First-principles data

Within r²SCAN, CaLaRh2Al4 (Amm2) is found to have a d_NN(Rh–Al) of 2.52 Å, a d_NN(La–Rh) of 2.75 Å and a d_NN(Ca–Rh) of 2.82 Å.
Mo₂ZnO₄ (P-1) was studied in r2SCAN+U, where its single-crystal elastic constant C44 equals 68.7 GPa, its single-crystal elastic constant C55 equals 43.6 GPa, its single-crystal elastic constant C66 equals 44.2 GPa, its single-crystal elastic constant C14 equals 8.7 GPa, its single-crystal elastic constant C15 equals 5.7 GPa and its single-crystal elastic constant C16 equals 0.3 GPa.
Al₃Pd₂Ti₃ (Immm) was studied in r²SCAN (remark: metallic, and in good metals electrons carry most of the heat), where its B/G equals 2.23, its longitudinal speed of sound equals 6.02 km/s, its transverse elastic wave velocity v_t equals 3.19 km/s, its average sound velocity equals 3.57 km/s, its T_Debye equals 425 K and its amorphous limit of the lattice thermal conductivity equals 1.1 W m-1 K-1.
Within r2SCAN + spin-orbit coupling, Al₃ScC₃ (P6₃/mmc) is found to have a hole-band spin splitting of 0.00 meV, a valence-band linear Rashba/Dresselhaus spin-splitting coefficient of 0.00 eV Å, an energy separation of the spin-split conduction bands of 0.00 meV and a SOC-induced spin-splitting parameter α (conduction band) of 0.00 eV Å.
Rb₂FrSb (Fm-3m) was studied in r2SCAN+rVV10, where its Rb 4p PDOS per atom integrated over occupied states equals 6.0, its rubidium 4p band centre (filled states only, valence band top at zero) equals -12.28 eV, its Sb 5s PDOS per atom integrated over occupied states equals 1.8, its antimony 5s band centre (filled states only, valence band top at zero) equals -7.20 eV, its Sb 5p PDOS per atom integrated over occupied states equals 4.8 and its antimony 5p band centre (filled states only, valence band top at zero) equals -0.39 eV.
FeSn₂V₃P₆O₂₄ (P1) was studied in r2SCAN+U, where its E_form equals -2.35 eV atom⁻¹.
tricalcium diarsenide (R-3c) was studied in r2SCAN+rVV10, where its average QTAIM charge of Ca equals 1.42 e and its average QTAIM charge of As equals -2.13 e.
Within r²SCAN, SrIr4B4 (P42/n) is found to have a Sr 4d partial density of states at the Fermi level per eV per Sr atom of 0.30, an Ir 5d partial density of states at the Fermi level per eV per Ir atom of 0.77 and a B 2p partial density of states at the Fermi level per eV per B atom of 0.20.
Within r²SCAN, Pd8GaSn2 (Immm) is found to have a total DOS at the Fermi energy calculated with SOC of 0.30 per eV per atom.
Within r2SCAN+rVV10, AlBa₂GeP (P2₁/m) is found to have an average Bader volume of Ba of 30.6 Å3, an average Bader volume of Al of 14.1 Å3, an average Bader volume of Ge of 48.8 Å3 and an average Bader volume of P of 37.8 Å3.
SbClF3 (Pm) was studied in r2SCAN+rVV10 shifted to the HSE06 gap, where its threshold energy for direct absorption of 1 per micrometer equals 4.30 eV, its theoretical absorption onset relative to the band gap equals 0.28 eV, its threshold energy for direct absorption of 10 per micrometer equals 4.94 eV, its direct-transition absorption coefficient α(589 nm) equals 0.00 per μm and its limiting efficiency of a 0.5-micrometre-thick solar cell based on the direct absorption spectrum equals 0.0 %.
CePtAl (Pnma) was studied in r²SCAN, where its plasma frequency equals 2.30 eV, its rms electron group velocity at E_F equals 2.25 ×10⁵ m/s, its product of resistivity and mean free path equals 26.6 ×10⁻¹⁶ Ω m², its smallest intraband plasma frequency equals 2.03 eV, its largest principal plasma frequency equals 2.53 eV and its resistivity × MFP along the best axis equals 22.4 ×10⁻¹⁶ Ω m².